{"compound": "amorphous InGaZnO4 (cooled at 270 K/ps)", "system": "Zn atom (bonded to 4 O; 3.76 Å from the defect) at interstitial H (charge -1; as H on metal; nearest metals Zn at 1.6 Å, Ga at 2.4 Å, Ga at 2.6 Å, Zn at 3.3 Å and Zn at 3.4 Å)", "method": "r²SCAN", "remark": "such values missed their lab check; a learned potential made the glass; usually not the lowest form at this charge; includes a lasting rearrangement of the glass", "⁶⁷Zn NMR quadrupolar coupling parameter C_Q [MHz]": -25.3, "EFG asymmetry parameter η": 0.65}
{"compound": "amorphous SiO2 with 4.1 OH per nm²", "system": "reaction [C4H10O2Si]H* + HfCl4 → [C4H10O2Si]HfCl3* + HCl at a full inhibitor layer of butyltrihydroxysilane (bound by Si(nBu)(OH)3 + H* → SiC4H11O2* + H2O; 2.8 per nm²), 1.45 nm² cell, gas at 10 Pa", "method": "transition-state theory on rev-vdW-DF2//r2SCAN+rVV10", "remark": "not checked against measurements; one patch of a glass that a learned potential made; the slab has a lower form; with estimated vibrations", "activation energy for reaction out of the adsorbed state from the Arrhenius equation at 250 °C [eV]": 0.71, "decadic logarithm of the rate coefficient in s⁻¹ for reaction out of the adsorbed state at 250 °C": 6.3, "log10 of the backward rate constant (s⁻¹) at 250 °C": 12.0, "k_B T² d ln k_des/dT for the gaseous product at 250 °C [eV]": 0.27, "lg(k_des/s⁻¹) for gaseous product desorption, T = 250 °C": 13.0, "log10 of the reaction probability per surface collision at 250 °C": 0.0}